DFT results

At the r2SCAN+rVV10 level, C$_{8}$H$_{8}$Cl$_{4}$N$_{4}$Pt [Cmce] shows an electron mass parallel to the a-axis of 1.4 mₑ.